formula, space group, system, method, remark, result
YSi (yttrium monosilicide), Cmcm, off-center Cl_Y, DFT-PBEsol, not checked against measurements, "formation energy relative to that of Cl's most stable site (extreme Y-rich limit, where a native defect costs no energy) 6.13 eV; formation energy relative to that of Cl's most stable site (extreme Si-rich limit, where a native defect costs no energy) 0.00 eV; formation energy relative to that of Cl's most stable site (chemical potentials midway between their two extremes) 2.54 eV"
Mo5Si3 (pentamolybdenum trisilicide), I4/mcm, "off-center Cl_Mo, Wyckoff position 4b (Mo)", RPBE, not checked against measurements, "formation energy relative to that of Cl's most stable site (extreme Mo-rich limit, where a native defect costs no energy) 0.97 eV; formation energy relative to that of Cl's most stable site (extreme Si-rich limit, where a native defect costs no energy) 0.00 eV; formation energy relative to that of Cl's most stable site (chemical potentials midway between their two extremes) 0.00 eV"